Computed values

r²SCAN on r²SCAN+rVV10 geometries gives P-doped 2H-WSe2 (P63/mmc) with 1.56% of Se sites substituted (5.0×10²⁰ cm⁻³) (periodically doped bulk layered solid, neutral dopants, cell held at the pristine r2SCAN+rVV10 size and shape, no spin-orbit interaction) (remark: not checked against measurements; the sampled k-points may miss some valleys) a depth of the Fermi level below the VBM of 0.232 eV and an E_CBM − EF of 1.309 eV. TASK on r²SCAN geometries predicts that bulk SiGe (F-43m) in which B substitutes for 6.25% of the Ge (N_B = 1.5×10²¹ cm⁻³) (long-range-ordered alloy, regularly spaced neutral dopants, constrained to the pristine r2SCAN cell, no SO coupling) (remark: not checked against measurements) has a rigid-band EV − EF of the undoped host at the same hole density of 0.501 eV and a density of states at the Fermi energy for a rigid-band model of the pristine host with equal hole density of 5e+21 per eV per cm³. TASK on r²SCAN geometries predicts that SiGe:Al (F-43m, N_Al = 2.2×10²⁰ cm⁻³, 0.926% of Ge sites) (long-range-ordered alloy, regularly spaced neutral dopants, constrained to the pristine r2SCAN cell, no SO coupling) (remark: not checked against measurements) has an EV − EF (undoped host with the same number of holes in jellium) of 0.153 eV. TASK on r²SCAN+rVV10 geometries predicts that Ta-doped 2H-WS2 (P63/mmc) with 2% of W sites substituted (3.7×10²⁰ cm⁻³) (periodically doped bulk layered solid, neutral dopants, cell held at the pristine r2SCAN+rVV10 size and shape, no spin-orbit interaction) (remark: not checked against measurements) has a rigid-band EV − EF of the undoped host at the same hole density of 0.280 eV and a density of states at the Fermi energy for a rigid-band model of the pristine host with equal hole density of 2e+21 per eV per cm³. TASK on r²SCAN geometries gives germanium (space group Fd-3m) substitutionally doped with boron to 6.8×10²⁰ atoms/cm³ (1.56 atomic percent) (periodic neutral impurities, r2SCAN lattice of the undoped host, spin-orbit coupling neglected, conduction band minimum taken at the L point) (remark: not checked against measurements) an EV − EF (undoped host with the same number of holes in jellium) of 0.360 eV. LAK on r²SCAN geometries predicts that Si (Fd-3m) with In on 0.463% of the Si sites (2.3×10²⁰ cm⁻³) (periodic array of neutral dopants, at the undoped r2SCAN lattice, no spin-orbit coupling) (remark: not checked against measurements) has a depth of the Fermi level below the VBM of 0.094 eV and an E_CBM − EF of 1.147 eV. r²SCAN predicts that germanium (space group Fd-3m) substitutionally doped with boron to 2.0×10²⁰ atoms/cm³ (0.463 atomic percent) (periodic neutral impurities, r2SCAN lattice of the undoped host, spin-orbit coupling neglected, conduction band minimum taken at the L point) (remark: not checked against measurements) has a rigid-band EV − EF of the undoped host at the same hole density of 0.153 eV and a density of states at the Fermi energy for a rigid-band model of the pristine host with equal hole density of 2.1e+21 per eV per cm³. TASK on r²SCAN geometries predicts that 3C-SiC:Al (F-43m, 0.926% of Si sites, [Al] = 4.5×10²⁰ cm⁻³) (neutral dopants arranged periodically, fixed undoped r2SCAN cell, without spin-orbit interaction) (remark: not checked against measurements) has an EV − EF (undoped host with the same number of holes in jellium) of 0.068 eV.